Calculated properties

Q: What does r²SCAN give for a neutral titanium-on-aluminum antisite defect (Ti_Al) in cubic TiIrCuAl (No. 216) (vs. pure elements, 32 atoms/cell)?
A: The formation energy is 0.54 eV.

Q: What does r2SCAN+rVV10+SOC give for a neutral tin monovacancy (V_Sn) (next to 3 C and 1 Si) in rhombohedral Sn2Si7C (No. 160) (vs. pure elements, 40 atoms/cell) (remark: doubtful: it includes the strain energy of another functional's geometry)?
A: The formation energy is 4.07 eV.

Q: What does HSE06 give for a neutral O interstitial in SrHOI (P63mc) (32-atom cell, from the pure elements)?
A: The formation energy is 0.48 eV.

Task: estimate the r²SCAN result for a neutral yttrium-on-tungsten antisite defect (Y_W) in monoclinic NaYCoWO6 (No. 4) (vs. pure elements, 40 atoms/cell).
Answer: formation energy -0.05 eV

Q: What does r²SCAN give for a neutral Ni-on-Sb antisite in NiSbO2 (C2221) (32-atom cell, from the pure elements)?
A: The formation energy is 0.66 eV.

Task: estimate the r²SCAN result for a neutral Zr vacancy (3-fold site) in Zr4ZnO2 (P21/m) (28-atom cell, from the pure elements).
Answer: formation energy 1.11 eV

Q: What does WC give for a neutral F vacancy in Mg2PbF6 (P-31m) (27-atom cell, from the pure elements) (remark: doubtful: it includes the strain energy of another functional's geometry)?
A: The formation energy is 5.88 eV.

Task: estimate the PBEsol result for a neutral iridium monovacancy (V_Ir) (12-fold site) in tetragonal Y2Ir5P2 (No. 123) (vs. pure elements, 36 atoms/cell).
Answer: formation energy 1.87 eV

Task: estimate the PBEsol result for a neutral Ni vacancy (site 1 of 4) in Fe2Ni9Zn (P4/mmm) (48-atom cell, from the pure elements).
Answer: formation energy 1.42 eV

Task: estimate the SevenNet-l3i5 (machine-learned potential) result for a neutral silicon monovacancy (V_Si) (site 4 of 7) in triclinic SiGe (No. 1) (28-atom cell, Ge-rich growth conditions).
Answer: formation energy 1.90 eV

Q: What does r²SCAN give for a neutral In vacancy (site 7 of 7) in In7AlAs5Sb3 (Pm) (32-atom cell, from the pure elements)?
A: The formation energy is 2.86 eV.

Task: estimate the r²SCAN result for a neutral Cu-on-In antisite (next to 12 Cu and 4 In) in HfCu8In3 (P1) (36-atom cell, from the pure elements).
Answer: formation energy 0.20 eV

Task: estimate the HSE06 result for neutral interstitial magnesium (Mg_i) in tetragonal Ca2MgPt7P3 (No. 119) (vs. pure elements, 26 atoms/cell) (remark: doubtful: it includes the strain energy of another functional's geometry).
Answer: formation energy -0.12 eV

Q: What does PBEsol give for a neutral tantalum monovacancy (V_Ta) (3-fold site) in monoclinic Ta4IrC2 (No. 11) (vs. pure elements, 28 atoms/cell)?
A: The formation energy is 3.99 eV.

Q: What does MACE-MPA-0+D3(BJ) (machine-learned potential) give for a neutral oxygen monovacancy (V_O) (site 5 of 6) in monoclinic MgCdZn4O6 (No. 6) (vs. pure elements, 24 atoms/cell)?
A: The formation energy is 4.90 eV.

Task: estimate the vdW-DF-C09 result for a neutral Sn-on-Ge antisite in SnGe4SiN8 (F-43m) (28-atom cell, from the pure elements) (remark: doubtful: it includes the strain energy of another functional's geometry).
Answer: formation energy 1.46 eV